Computed values

Crystal  Symmetry  Case  Method  Remark  Result
intermetallic Y₂IrNi(010)  #11  6.1 Å film  DFT-PBEsol  -  density of states within about 0.2 eV of the Fermi level 0.748 states/eV per atom
PtSTe  #12  point defect S_Te⁰, 36-atom cell, from the pure elements  DFT-r2SCAN  doubtful: it includes the strain energy of another functional's geometry  formation energy 0.01 eV
aluminum niobium oxide AlNbO₄  #13  (001) slab, 9.7 Å film  HSE03  -  calculated band gap 4.06 eV
Zr8N3O2  C2/m  (110) surface, 5.5 Å film  DFT-r2SCAN  -  mean distance to the nearest neighbour 2.175 Å; distance between the film's outermost nuclei 3.732 Å; shortest distance between two atoms 2.133 Å
intermetallic TiRh₅(100)  #65  3.8 Å film  BLYP  -  work function 4.48 eV
scandium indium aluminum nitride Sc₂In₃AlN₆  #157  point defect O_N (next to 3 In and 1 Sc), 16.7% O  DFT-PBEsol  -  reflectance at 589 nm 15.57 %; refractive index at 589 nm 2.262; extinction coefficient at 589 nm 0.277; refractive index at 193 nm 1.886; extinction coefficient at 193 nm 1.764
barium tin oxide BaSn₂O₃  #15  point defect As_O (site 2 of 2), 1 in 18  DFT-r2SCAN  -  mean distance from the doped site to its 2 nearest neighbours 2.601 Å; change in volume per atom 7.498 %
intermetallic FeCo₇  #225  point defect v_Fe⁰, 32-atom cell, Fe-rich  DFT-PBEsol  -  formation energy 2.08 eV
Sc₂Ca₂Sb₂P  #139  point defect P_Sb⁰, 35-atom cell, from the pure elements  r2SCAN+D3(BJ)  -  formation energy 0.17 eV
intermetallic ZrPdIn₅  #123  point defect Ni_Pd, 16.7% Ni  DFT-PBEsol  -  density of states within about 0.4 eV of the Fermi level 0.489 states/eV per atom
gadolinium indium oxide GdInO₃  #62  point defect v_Gd⁰, 40-atom cell  DFT-HSE06  doubtful  calculated widest gap near the Fermi level 2.685 eV; calculated gap between filled and empty levels 0.097 eV; largest spin moment on one atom 6.934 μB
intermetallic YRhPt  #74  point defect v_Y⁰, 36-atom cell, from the pure elements  BEEF-vdW  doubtful: it includes the strain energy of another functional's geometry  formation energy 2.10 eV
AgSbO₃  #12  point defect Bi_Sb, 1 in 6  optB88-vdW  doubtful: it includes the strain energy of another functional's geometry  substitution energy 2.32 eV
palladium nickel selenide PdNi₃Se₆  #146  -  DFT-r2SCAN  -  lattice constant a 6.206 Å; lattice constant c 16.26 Å
hafnium titanium nitride Hf₄TiN₄  #87  (001) slab, 6.8 Å film  DFT-r2SCAN  -  mean distance to the nearest neighbour 2.158 Å; distance between the film's outermost nuclei 4.689 Å; shortest distance between two atoms 2.129 Å
CsCaN3O6  R3  neutral Cs interstitial, 44-atom cell, from the pure elements  DFT-r2SCAN  -  formation energy 1.73 eV